Calculated properties

Calculations on interstitial silver (Ag$_{\mathrm{i}}$) in Zn$_4$Te$_3$Se (space group P$\bar{4}$3m) with r2SCAN+rVV10 yield a volume that one added Ag atom takes up of 20.4 Å³ and a change of the cell's net moment with one Ag atom added of 0.00 μB.
Calculations on interstitial Ag in Cd3BeSe4 (space group P-43m) with r2SCAN+rVV10 (remark: in a cell of 16 atoms) yield a volume that one added Ag atom takes up of 13.6 Å³.
Calculations on interstitial silver (Ag$_{\mathrm{i}}$) in CdMg$_4$Te$_5$ (space group P3m1) with r2SCAN+rVV10 yield a volume that one added Ag atom takes up of 9.5 Å³ and a change of the cell's net moment with one Ag atom added of 0.00 μB.
With DFT (r2SCAN), we obtain for interstitial Ag in ZnIn2GeN4 (space group I-42m) a volume that one added Ag atom takes up of 25.8 Å³ and a change of the cell's net moment with one Ag atom added of 0.00 μB.